Simulation summary

| crystal | space group | case | theory | remark | result |
|---|---|---|---|---|---|
| hydroxylated wurtzite ZnO(0001), with 5.6 bridging OH per nm² | - | Ti atom (in C9H21O3Ti; bonded to 3 O, and to 2 O of the surface) of the adsorbed product of the step O-H* + Ti(OiPr)4 → O-Ti(OiPr)3* + iPrOH, coverage 0.92 per nm² | r2SCAN ΔSCF on r2SCAN+rVV10 geometries | not checked against measurements; the slab has an unscreened polarization field; the product may have lower forms; less sure for a transition metal in a compound | core-level Ti 2p3/2 binding-energy shift (relative to Ti bonded to 4 O in gaseous Ti(OiPr)4) -2.75 eV; initial-state part of the Ti 2p3/2 shift (relative to Ti bonded to 4 O in gaseous Ti(OiPr)4) -1.69 eV; final-state (screening) part of the Ti 2p3/2 shift (relative to Ti bonded to 4 O in gaseous Ti(OiPr)4) -1.06 eV |
| amorphous In-Ga-Zn oxide (In:Ga:Zn = 1:4:1) | - | Ga atom (neighbours O at 1.83, 1.88 and 1.96 Å; H at 1.54 Å; nearest metal Ga at 2.81 Å; 1.54 Å from the defect) at interstitial H (charge -1; as H on metal; nearest metals Ga at 1.5 Å, Ga at 2.6 Å, Ga at 2.6 Å, In at 2.9 Å and Zn at 3.2 Å) | r²SCAN | such values missed their lab check; a learned potential made the glass; usually not the lowest form at this charge; includes a lasting rearrangement of the glass; the sign means little, as η is near 1 | quadrupole coupling C_Q of ⁷¹Ga 31.1 MHz; field-gradient asymmetry η 0.93 |
| Ni3Si | Pm-3m | phosphorus in an interstitial position (P_i), most favorable position, P surrounded by 6 Ni and 2 Si atoms, supplied by PH3 decomposition with H2 evolution | r²SCAN | not checked against measurements; the small cell strains the interstitial, raising its energy | solution energy (without zero-point energy) 2.96 eV; solution energy (with zero-point energy) 2.80 eV |
| Rh_2 on F-terminated TiN(111), F filling every site of the next N layer | - | best structure found, including reacted configurations | r2SCAN+rVV10 | this method missed its lab check; it reacts with the surface, and a lower structure may well be missing; an idealized termination | binding energy per atom against isolated adatoms (positive if bound) 0.75 eV |
| elementary step CH2NH* → CH2N* + H* at the Co/Si-terminated (110) surface of CoSi2 | - | - | harmonic transition-state theory on r2SCAN+rVV10//rev-vdW-DF2 | the same calculation in rev-vdW-DF2 missed its lab check on barriers | log10 of the forward rate constant in s⁻¹ (200 °C) 1.1; log10 of the forward rate constant in s⁻¹ (300 °C) 3.2; log10 of the forward rate constant in s⁻¹ (400 °C) 4.6; log10 of the backward rate constant in s⁻¹ (300 °C, per site at unit coverages) 4.8; log10 of the reaction probability per collision from the gas (300 °C) 0.0 |
| 4H-SiC | - | aluminum substitutional on carbon (AlC), at the h site of C, total magnetic moment 1 μ_B for q = 0 and 0 μ_B for q = -1, metastable configuration for q = -1 | HSE | the same atoms are lower as another defect; such barriers missed their lab check, and real ones can be far lower | classical capture barrier from the configuration-coordinate curves (electron capture at charge 0) 0.62 eV; Marcus capture barrier (electron capture at charge 0) 0.60 eV; Marcus capture barrier (hole capture at charge -1) 1.54 eV |
| Re_3 cluster on monolayer MoSe2 | - | most stable configuration found, no reaction with the surface | rev-vdW-DF2 | the same calculation in r2SCAN+rVV10 missed its lab check; rests on an intact structure that is metastable against reacting with the surface | binding energy per atom against isolated adatoms (positive if bound) 2.48 eV; energy to detach one atom as an isolated adatom 3.96 eV; energy per atom relative to the bulk metal 4.21 eV; binding energy per atom against free atoms (positive if bound) 3.87 eV |
| a-InGaZnO (In:Ga:Zn = 5:1:6) | - | Zn atom (bonded to 3 O; to 4 O without the defect; 2.00 Å from the defect) at an O vacancy holding one H (charge -1; as H on metal; the missing O was bonded to 2 In and 2 Zn; nearest metals Zn at 2.0 Å, In at 2.0 Å, Zn at 2.2 Å, In at 2.4 Å and Zn at 3.1 Å) | r²SCAN | not checked against measurements; a learned potential made the glass; it may ionize in a larger cell; metals trap two of the electrons, and in HSE06 such forms are almost never as stable as charge +1; without the cell's charged background, about 0.2 eV higher per unit of positive charge; with the core hole its sign may differ | initial-state Zn 1s binding-energy shift (relative to its element's mean in the defect-free film) 0.32 eV; initial-state Zn 1s binding-energy shift (relative to the same atom without the defect) 0.38 eV |
| a-HfO2 with OH coverage of 6.7 nm⁻² | - | Ta atom (bonded to 5 N, and to O of the surface) of intact adsorbed Ta(NMe2)5, at a coverage of 0.84/nm² | PBEsol ΔSCF on r2SCAN+rVV10 geometries | its lab check passed, but had no case like this; one small patch, and a learned potential made the glass; its calibration, in a metal, may not carry over; a bond of the surface opens; less sure for a transition metal in a compound | core-level Ta 4f7/2 binding energy (from the vacuum level of the adsorbate-free surface, calibrated to one measured line) 28.83 eV |
| second transition state in the aqueous cleavage of the Si-Si bond of Si(NH2)3-SiH3 (a cluster model of silicon-rich nitride) by F⁻ | - | 3 further explicit waters, etchant at 1 mol/L, associative path; at this point: Si-Si breaks | B3LYP-D4/C-PCM | - | Si-Si distance (bond to the leaving group) 3.364 Å; magnitude of the imaginary frequency 112 cm-1 |
| surface step CH3OH* → CH3* + OH* on Mo (110) precovered by 1.7 C6H5C2H5 per nm² | - | 1.75 nm² cell, PhEt: ethylbenzene | harmonic transition-state theory on RPBE//rev-vdW-DF2 | the search may have missed a lower arrangement of the layer | log10 of the backward rate constant in s⁻¹ (300 °C, per site at unit coverages) -8.0; log10 of the reaction probability per collision from the gas (300 °C, if the layer doesn't block it) -12.6 |
| third transition state in the aqueous cleavage of the Si-O bond of Si(OH)2-O in the ring Si(OH)2O(SiH2O)2 (a cluster model of strained SiO2) by H3PO4 with H3O⁺ | - | 3 further explicit waters, etchant at 1 mol/L, its parts already together, associative path; at this point: Si-O breaks and 2 H transfers | ωB97M-V/SMD//B3LYP-D4 | - | Si-O Wiberg bond order (bond to the leaving group) 0.43; intrinsic atomic orbital charge on the central Si 1.89 e; intrinsic atomic orbital charge on the leaving O -0.90 e |
| MoP | P-6m2 | Zr solute, chemical potentials bounded by the elemental phases or spontaneous vacancy formation, competing compounds not considered | r²SCAN | this method missed its lab check; this route is in doubt | equilibrium activation energy of diffusion by Mo vacancies, from its most stable site (Mo-rich) 6.28 eV; equilibrium activation energy of diffusion by Mo vacancies, from its most stable site (P-rich) 4.87 eV |
| H-modified Si(100) (5.1 H atoms/nm² added to the clean p(2×2) buckled-dimer surface) | - | recoil ejection of H from the surface, 1.18 nm² slab at 0 K, outermost H with 1 bond to substrate Si, launched at 3.707 eV along the outward normal, single run | r2SCAN molecular dynamics | - | magnetic moment within the H's atomic spheres (at 2.13 fs) 0.00 μB; magnetic moment within the H's atomic spheres (at 4.93 fs) 0.00 μB; magnetic moment within the H's atomic spheres (at 9.1 fs) 0.32 μB; magnetic moment within the H's atomic spheres (at 15.05 fs) 0.36 μB |
| reaction Rh(acac)(cod)* → Rh(CH3C(O)CHC(CH2)O)(cod)* + H* on Rh(211) precovered with 7.9 O per nm² | - | 1.78 nm² cell, acac: acetylacetonate, cod: 1,5-cyclooctadiene | rev-vdW-DF2 | this method missed its lab check on clean surfaces' barriers; the surface itself rearranges | activation barrier from the adsorbed reactant 1.40 eV |
| subsurface H interstitial in Si/Ti-terminated C54-TiSi2(131) | - | a < b < c convention, 1.4 H nm⁻², most stable subsurface site at a depth of 2.15–4.3 Å | rev-vdW-DF2 | - | height of H above the clean surface's top atoms -3.53 Å; distance from H to the nearest Si 1.79 Å; distance from H to the nearest Ti 1.83 Å; Bader charge of H -0.57 e |